Calculated properties

With r²SCAN+rVV10, we obtain for Tl8HgS4 in R-3m, no. 166 a centroid of the occupied S 3p PDOS (EF = 0) of -3.02 eV.
Calculations on YbAmO4 in R-3m with r²SCAN yield a wavelength of the dip in reflectivity of 460 nm and a minimum reflectance of the dip of 14 %.
Calculations on RbYbBr3 in Pnma, no. 62 with r²SCAN+rVV10 yield a B/G of 2.15, a longitudinal sound velocity vL of 2.78 km/s, a transverse sound velocity of 1.49 km/s, a mean acoustic wave velocity of 1.66 km/s, a T_Debye of 153 K and a minimum phonon thermal conductivity of 0.30 W/m·K.
Calculations on ZrMnGe in P4/nmm, no. 129 with r²SCAN yield a per-atom electron population of the occupied Zr(4d) states of 3.1, a centroid of the occupied Zr 4d PDOS (EF = 0) of -2.12 eV, a per-atom electron population of the occupied Mn(3d) states of 5.6, a centroid of the occupied Mn 3d PDOS (EF = 0) of -2.91 eV, a per-atom electron population of the occupied Ge(4s) states of 1.4 and a centroid of the occupied Ge 4s PDOS (EF = 0) of -9.42 eV.
With r²SCAN, we obtain for Pd8Sb2Te in C2/m, no. 12 a real part of the dielectric function at 633 nm of -3.5 and an absorptive part ε2 of the complex permittivity for 633 nm light of 14.
With r²SCAN, we obtain for WFe5Pt6 in Cmmm, no. 65 a plasma frequency of 4.41 eV, an rms band velocity at the Fermi level of 4.38 ×10⁵ m/s, an electrical resistivity times electron MFP of 12.1 ×10⁻¹⁶ Ω m², a minimum plasma energy ħω_p of 4.14 eV, a largest intraband plasma frequency of 4.85 eV and a figure of merit ρλ along the optimal transport axis of 9.97 ×10⁻¹⁶ Ω m².
Calculations on C9H14Br4 in P-1 with r²SCAN+SOC yield a hole-band spin splitting of 0.00 meV, a valence-band spin-splitting coefficient α of 0.00 eV Å, a conduction-band spin splitting of 0.00 meV and a spin-splitting coefficient α for conduction electrons of 0.00 eV Å.
Calculations on La2Ni2InAl in Cm, no. 8 with r²SCAN yield a Fermi-level density of states of 0.49 per eV per atom.
Calculations on C18H24CuN6O10 in P-1, no. 2 with r²SCAN+rVV10 yield a saturation magnetization of 0.023 T.
Calculations on Y2AuZn in P4/mmm, no. 123 with r²SCAN yield an ε2^inter(0.5 eV) of 89, an ε2^inter(0.75 eV) of 48, an ε2^inter(1 eV) of 20, an ε2^inter(1.25 eV) of 16, an ε2^inter(1.5 eV) of 15 and an ε2^inter(2 eV) of 11.
Calculations on Fr5Am2S4ICl8 in Immm, no. 71 with r²SCAN+rVV10 yield a ΔE_hull of 38 meV/atom, a crystal density of 5.06 g/cc and a ΔHf (incl. SOC) of -1.909 eV/atom.
With r²SCAN, we obtain for NiZnP in F-43m, no. 216 an ε2^inter(3 eV) of 15 and an ε2^inter(5 eV) of 11.